DFT results

At the r2SCAN+rVV10 level, polar orthorhombic (Pca21) HfO2 with Se on 1.56% of the anion sites (stress-free, Hf32O63Se cell) shows a mean net Bader charge of Hf of 2.72 e, a mean net Bader charge of O of -1.37 e and a mean net Bader charge of Se of -1.03 e. At the r2SCAN+rVV10 level, TaCl$_{5}$ on an otherwise clean Pd(111) surface (molecular adsorption, coverage 0.95 nm⁻²) (remark: this method missed its lab check) shows an adsorption energy, negative when adsorption is favourable of -2.92 eV. According to PW6B95-D3(BJ)//ωB97X-D3(BJ), the reactant complex of the gas-phase abstraction Ni(tmeda)Cl2 + OH → Ni(CH3N(CH2)CH2CH2N(CH3)CH3)Cl2 + H2O (doublet; tmeda: tetramethylethylenediamine) (remark: not checked against measurements; spin-contaminated) has a H − H(separated reactants) at 298 K of -108.0 kJ/mol. At the r2SCAN+rVV10//rev-vdW-DF2 level, the reaction Ru(acac)3(g) + 2 CH3OH(g) → Ru(s) + Hacac(g) + 9/2 CH3CHO(g) + 3/2 CH2CO(g) (Hacac: acetylacetone (enol), acac: acetylacetonate) (remark: this method missed its lab check, putting depositions too far uphill) shows a ΔE$_{el}$ for the reaction of 3.90 eV, a Gibbs free energy of reaction at 200 °C and 1 bar partial pressure of each gas of -0.08 eV, a Gibbs free energy of reaction at 300 °C and 1 bar partial pressure of each gas of -0.80 eV and a Gibbs free energy of reaction at 400 °C and 1 bar partial pressure of each gas of -1.51 eV. According to HISS, a substitutional As impurity at the Al site in sapphire (Al$_{2}$O$_{3}$) (total magnetic moment 0 μB for q = 0 and 1 μB for q = -1) (remark: such values missed their lab check) has an emission bandwidth at 0 K for hole capture by a center of charge -1 of 0.61 eV. According to HSE06 on r2SCAN geometries, an O atom (neighbours Ga at 1.81 Å (which has 4 O), Zn at 1.90 Å (4 O), Zn at 1.93 Å (4 O); 3.19 Å from the defect) at an O vacancy holding one H (charge 0; as H on metal; the missing O was bonded to 2 Ga and 1 Zn; nearest metals Ga at 1.7 Å, Ga at 2.0 Å, Zn at 2.1 Å, Zn at 2.5 Å and Zn at 3.4 Å) in amorphous gallium zinc oxide with an atomic Ga:Zn ratio of 1:2 (remark: not checked against measurements; a learned potential made the glass; this form is never the stable one in HSE06) has an oxygen-17 isotropic hyperfine coupling (HFC) of -70.9 MHz, a ¹⁷O hyperfine coupling A$_{xx}$ (smallest-magnitude principal value) of -61.8 MHz, a ¹⁷O hyperfine tensor eigenvalue of second-largest magnitude of -62.0 MHz and a largest-magnitude principal value of the ¹⁷O hyperfine tensor of -88.8 MHz. According to optB88-vdW//rev-vdW-DF2, the decomposition of chemisorbed or physisorbed CHCHCHCHCH to surface-bound CHCHCCHCH and H on Co/Si-terminated CoSi$_{2}$(110) (remark: not checked against measurements) has a ΔE of reaction with adsorbates at infinite separation of -0.63 eV. According to r2SCAN+rVV10, Mg- and Ta-codoped o-Hf$_{0.5}$Zr$_{0.5}$O$_{2}$ (Pca2₁), Mg at 6.25% and Ta at 12.5% of the cation sublattice (0 GPa, Hf$_{13}$Zr$_{13}$Ta$_{4}$Mg$_{2}$O$_{64}$ quasirandom supercell, single configuration, single domain, 1-axis on the long axis, 3-axis on the polarization vector as defined from cubic fluorite) (remark: not checked against measurements) has a piezoelectric tensor component d$_{33}$ of -2.3 pm/V, a piezoelectric tensor component d$_{31}$ of -4.3 pm/V, a piezoelectric tensor component d$_{32}$ of -2.1 pm/V, a piezoelectric tensor component d$_{15}$ of -3.2 pm/V, a piezoelectric tensor component d$_{24}$ of 7.5 pm/V and a d$_{33,f}$ with in-plane substrate clamping, along c of -4.10 pm/V. At the r2SCAN ΔSCF on r2SCAN+rVV10 geometries level, an Al atom (in C4H10AlO; bonded to O and C, and to 2 N and Ga of the surface) of reacted AlMe2(OiPr) (split into C4H10AlO (on Ga and N) and CH3 (on Ga)) on bare (10$\bar{1}$0) face of GaN (surface concentration Γ = 1.01 nm⁻²) (remark: its lab check passed, but had no case like this; its calibration, in a metal, may not carry over; other products may be lower) shows an Al 2p3/2 core ionization energy (relative to the vacuum level of the surface with no adsorbate, calibrated using one experimental peak) of 78.92 eV. According to LAK with a full core hole on r2SCAN geometries, the O atom (of those within 4 Å) whose 1s level changes most at an O vacancy (charge 0) in amorphous gallium zinc oxide with an atomic Ga:Zn ratio of 1:1 (remark: such values missed their lab check; a learned potential made the glass; some sites include a lasting rearrangement of the glass) has a mean O K-edge absorption onset over 32 sites (cross-section threshold 0.25 Mb, 1 eV broadening, calibrated to the measured ZnO peak) of 532.17 eV, a lower end of the range of oxygen K-edge onsets across 32 sites (defined at 0.25 Mb, 1 eV spectral broadening, energy axis calibrated with the measured ZnO peak) of 531.15 eV, a 32-site maximum of the O K-shell photoabsorption threshold E$_{th}$ (0.25 Mb crossing, 1 eV smearing, calibrated to the experimental ZnO peak position) of 532.89 eV, a standard deviation (1σ) of the O K-edge absorption onset over 32 sites of 0.41 eV, an average O K-edge NEXAFS onset energy (10 sites each bonded to 2 Ga and 1 Zn, 0.25 Mb cross-section criterion, 1 eV broadening, aligned using the experimental ZnO peak) of 532.21 eV and an average O K-edge NEXAFS onset energy (6 sites each bonded to 2 Ga and 2 Zn, 0.25 Mb cross-section criterion, 1 eV broadening, aligned using the experimental ZnO peak) of 532.41 eV. According to HSE06, C on Hf's site near the interface of amorphous HfO2 on amorphous SiO2 (0.1 Å into the amorphous SiO2 from interface 2, at a site bonded to 7 O) (remark: one site in one model; a metastable level; includes a wider rearrangement of the stack; not converged with the cell's size; this method missed its lab check) has a Fermi level above the amorphous HfO$_{2}$ VBM at which charge states -2 and -3 have equal formation energy of 5.29 eV, an energy from the -2/-3 transition level up to the amorphous HfO$_{2}$ CBM of 0.26 eV, a Fermi level above the amorphous SiO$_{2}$ VBM at which charge states -2 and -3 have equal formation energy of 5.76 eV, an energy from the -2/-3 transition level up to the amorphous SiO$_{2}$ CBM of 1.71 eV, a Fermi level above the amorphous HfO$_{2}$ VBM at which charge states -3 and -4 have equal formation energy of 4.21 eV and an energy from the -3/-4 transition level up to the amorphous HfO$_{2}$ CBM of 1.34 eV. At the HISS level, a substitutional Zn impurity at the Y site in cubic Y$_{2}$O$_{3}$ (No. 206) (at the Y site with 6 O neighbors (average distance 2.28 Å), spin moment 2 μB in the +1 charge state and 1 μB in the 0 charge state) (remark: the same atoms are lower as another defect; the host also self-traps holes; from an extrapolated curve; such barriers missed their lab check, and real ones can be far lower) shows a height of the crossing point above the initial-state minimum in the configuration coordinate diagram, hole capture at q = 0 of 0.00 eV. At the RPBE on rescaled r2SCAN geometries level, a free-standing 0.97 nm diameter [10-10] nanowire of NbSi2 (P6222) (42 atoms per repeat, as Nb14Si28) (remark: not checked against measurements) shows an excess energy with respect to bulk at 0 K of 0.684 eV/atom and an excess energy per unit nominal surface area at 0 K of 1.79 J/m2. According to ωB97M-V//ωB97X-D3(BJ), the gas-phase dissociation Hdmap⁺ → CH3CH(CH2)OH + NMe2⁺ (rearranged) (parent molecule: 1-dimethylamino-2-propanol) (remark: not checked against measurements) has an energy of dissociation at 0 K of 1.66 eV. According to r²SCAN, cleavage along the (01$\bar{1}$2) plane of hexagonal TiSi$_{2}$ (No. 180) (C40 type, interplanar gap 0.44 Å at the cut, outermost layers holding 1 and 2 Si atoms per cell on the two faces) (remark: r2SCAN probably overstates the clean faces' magnetism) has an energy per unit area to pull the two half-crystals rigidly apart by 1.4 Å of 3.335 J/m2, an energy per unit area to pull the two half-crystals rigidly apart by 1.9 Å of 3.929 J/m2, an energy per unit area to pull the two half-crystals rigidly apart by 2.6 Å of 4.289 J/m2, an energy per unit area to pull the two half-crystals rigidly apart by 3.6 Å of 4.485 J/m2 and an unrelaxed cleavage energy at full separation of 4.591 J/m2. According to HSE06 ΔSCF on HSE06+D3(BJ) geometries, an S atom (bonded to 1 O at 1.51 Å and 3 Mo at 2.36 to 2.40 Å; 1.5 Å from the defect's centre; 1.4 Å into the monolayer MoS2 from the interface) at an O dangling bond (backed by two Al) (charge +1; 0.1 Å into the amorphous Al2O3 from the interface) in a stack of a-Al$_{2}$O$_{3}$ on monolayer MoS$_{2}$ (remark: atoms' shifts narrowly missed their lab check; one small model of the interface; includes a wider rearrangement of the stack; atoms move off their sites; the defect has rebonded away from its first site) has a S 2p core-level binding energy shift, referenced to the mean line inside monolayer MoS$_{2}$ without the defect of 2.87 eV. According to RPBE//rev-vdW-DF2, CH$_{3}$OH(ads) → CH$_{2}$OH(ads) + H(ads) on Ir(211) at a CH$_{2}$CHCH$_{2}$ precoverage of 1.8 nm⁻² (supercell area of 1.09 nm²) (remark: any barrier to entering the layer is left out) has a transition-state energy relative to the gas-phase reactant of 0.62 eV. According to r2SCAN-D4//ωB97X-D3(BJ), gaseous PdF(hfac) (name: fluoro(hexafluoroacetylacetonato)palladium) (remark: not checked against measurements; this method's vertical and adiabatic electronic energies are in an impossible order, so at least one is poor) has a vertical ionisation energy (VIE) of 9.57 eV and an adiabatic ionization energy (AIE) of 9.64 eV. At the transition-state theory on r2SCAN+rVV10 with RPBE's prefactor level, a stepped Ni(100) surface with a single Mn adatom at a close-packed step (remark: this method missed its lab check on barriers) shows a hopping rate per path for step descent at 25 °C of 3.9e-05 s⁻¹, a hopping rate per path for step descent at 100 °C of 0.10 s⁻¹, a hopping rate per path for step descent at 250 °C of 780 s⁻¹ and a hopping rate per path for step descent at 400 °C of 110000 s⁻¹. According to optB88-vdW//rev-vdW-DF2, HCl adsorbed on Si-terminated Mo3Si(110) precovered with 8.9 Cl per nm² (1.35 nm² cell) (remark: the same calculation in rev-vdW-DF2 missed its lab check on clean surfaces) has a surface binding energy of the adsorbate, E$_{b}$ (negative if bound) of -0.21 eV and an adsorption energy difference from the bare surface (positive if weaker) of 0.09 eV. At the r²SCAN level, a defect pair of a substitutional Y impurity at the Hf site and a H interstitial defect in ordered Hf$_{0.5}$Zr$_{0.5}$O$_{2}$ (No. 7) (polar orthorhombic phase, alternating Hf/Zr (001) layers, charge state 0) (remark: such values missed their lab check) shows an initial-state O 1s BE shift vs. pristine bulk (one atom, 3.1 Å from defect center) of -0.03 eV, an initial-state O 1s BE shift vs. pristine bulk (one atom, 3.2 Å from defect center) of -0.01 eV, an oxygen 1s initial-state core-level shift (CLS) in binding energy with respect to the pristine crystal, for the one atom with the lower value among 2 inequivalent types 3.4 Å from the center of the defect of -0.20 eV, an initial-state O 1s core-level binding energy shift relative to the pristine crystal for an atom 3.4 Å from the defect center (higher value of 2 inequivalent site types at that distance) of -0.13 eV, an initial-state O 1s BE shift vs. pristine bulk (one atom, 3.5 Å from defect center) of 0.02 eV and an initial-state O 1s BE shift vs. pristine bulk (one atom, 4.7 Å from defect center) of 0.18 eV. At the r2SCAN-D4/SMD//B3LYP-D4 with no outer waters level, the aqueous conversion of [AsO(C2H3O2)2(OH)2]⁻ (trigonal bipyramidal, singlet, ligand bound by 2 carboxyl O) to [AsO2(C2H3O2)2]⁻ (tetrahedral, singlet, ligand bound by 2 carboxyl O) (balanced by liquid water; ligand, in any protonation state: acetate) (remark: not checked against measurements) shows a ΔG⦵ at 25 °C of 18.5 kJ/mol. According to r2SCAN+rVV10, ClF$_{3}$ on hydroxylated monoclinic HfO$_{2}$(001) with 7.6 bridging OH per nm² (molecular adsorption, coverage 0.95 nm⁻²) (remark: partly dissociated, with a bond stretched by over 18%; at best metastable, as a reacted form is lower in r2SCAN+rVV10) has a net atoms-in-molecules (Bader) charge on the adsorbate of -0.29 e and a vacuum level shift ΔE$_{vac}$ due to adsorption of 0.33 eV. According to PBEsol on r2SCAN geometries, one impact of a neutral 50 eV Ar atom on TiN(100) surface without adsorbates (normal incidence, impact parameter 1.08 Å to a topmost N and 1.12 Å to Ti at 0.2 Å below the top, T = 0 K) (remark: not checked against measurements; one trajectory, not a mean) has a permanent energy change of the relaxed substrate and any sputtered or scattered species at rest, referenced to the unbombarded substrate and free projectile of 4.87 eV. At the r²SCAN level, cleavage along the (110) plane of cubic BAs (No. 216) (interlayer spacing 1.69 Å at the cut, mixed B/As termination on both faces) (remark: on a k-mesh that may miss the band edges) shows a computed bandgap at a rigid opening displacement of 0.15 Å of 1.31 eV, a computed bandgap at a rigid opening displacement of 0.3 Å of 1.24 eV, a computed bandgap at a rigid opening displacement of 0.45 Å of 1.15 eV, a computed bandgap at a rigid opening displacement of 0.6 Å of 0.99 eV, a computed bandgap at a rigid opening displacement of 0.8 Å of 0.68 eV and a computed bandgap at a rigid opening displacement of 1.05 Å of 0.31 eV. According to LAK on r2SCAN geometries, an In atom (neighbours O at 2.04, 2.07, 2.10 and 2.41 Å; nearest metal Zn at 2.93 Å; 1.41 Å from the defect) at an O vacancy (charge +1; the missing O was bonded to 1 In and 2 Ga; nearest metals In at 1.4 Å, Ga at 2.0 Å, Ga at 2.4 Å, In at 3.3 Å and Zn at 3.5 Å) in non-crystalline In–Ga–Zn oxide with [In]:[Ga]:[Zn] = 2:3:1 (remark: a learned potential made the glass; this form is never the stable one in HSE06) has an atomic s spin population ρ$_{s}$ in the PAW sphere of 0.041 electrons, a p-orbital spin population in the atom's PAW sphere of 0.051 electrons and a spin-up minus spin-down d occupation in the atom's PAW sphere of 0.011 electrons. According to ωB97X-D3(BJ), the transition state of the gas-phase ligand exchange Ir(acac)(CO)2 + TiCl4 → IrCl(CO)2 + Ti(acac)Cl3 (singlet path, step 2 of 2; acac: acetylacetonate) has a Ti-O internuclear distance for the bond formed in going from reactants to products of 1.89 Å and a MBO of the Ti–O bond that forms in the reaction of 1.06. At the r²SCAN level, an O atom (bonded to 1 In, 1 Ga and 1 Zn; 2.96 Å from the defect) at an O vacancy (charge +2; the missing O was bonded to 3 In; nearest metals In at 2.0 Å, In at 2.3 Å, In at 2.4 Å, Ga at 3.1 Å and Ga at 3.4 Å) in amorphous In-Ga-Zn oxide (In:Ga:Zn = 3:2:1) (remark: not checked against measurements; a learned potential made the glass; without the cell's charged background, about 0.2 eV higher per unit of positive charge; with the core hole its sign may differ) shows an initial-state ΔBE(O 1s) vs. the O mean in the defect-free film of -0.19 eV and a ΔE$_{B}$(O 1s, initial state) with respect to the same site in the defect-free cell of 0.09 eV. At the r²SCAN level, an O atom (neighbours In at 2.09 Å (which has 6 O), In at 2.18 Å (5 O), In at 2.23 Å (6 O); 3.17 Å from the defect) at an O vacancy holding one H (charge -1; as H on metal; the missing O was bonded to 2 In and 1 Ga; nearest metals Ga at 1.9 Å, In at 2.3 Å, In at 2.5 Å, In at 3.6 Å and Ga at 3.7 Å) in amorphous indium gallium oxide with an atomic In:Ga ratio of 1:1 (remark: not checked against measurements; a learned potential made the glass; it may ionize in a larger cell; metals trap two of the electrons, and in HSE06 such forms are almost never as stable as charge +1; without the cell's charged background, about 0.2 eV higher per unit of positive charge; with the core hole its sign may differ) shows an initial-state ΔBE(O 1s) vs. the O mean in the defect-free film of -0.95 eV and a ΔE$_{B}$(O 1s, initial state) with respect to the same site in the defect-free cell of -0.67 eV. According to rev-vdW-DF2, the band of the C-C stretch of CH bonded to two C and Rh (mixed with the bend of CH bonded to two C and Rh; the highest in wavenumber of 3 such; 2 modes per cell) at the reacting site after the step RuCp2 → Ru(C5H5)* + C5H5* on pristine Rh(111) slab (1.0 nm² surface cell) (remark: not checked against measurements; the product may have lower forms) has an IR intensity per cell with the field normal to the surface of 0.0 km/mol. According to optB86b-vdW on r2SCAN geometries, vanadium diffusing by the vacancy mechanism in trigonal Ta$_{2}$N (No. 162) (substituting for Ta, as a complex with a vacant Ta site) (remark: not checked against measurements) has an E$_{b}$(solute–vacancy), with E$_{b}$ > 0 for attraction of 0.17 eV. At the r²SCAN level, a Fe interstitial defect in orthorhombic TiSi (No. 62) shows a Bader charge on Fe of -0.91 e, a magnetic moment on the Fe atom of 0.84 μ_B, an Ω$_{rel}$ of 14.3 Å^3, a shortest iron-titanium distance of 2.26 Å and a shortest iron-silicon distance of 2.29 Å.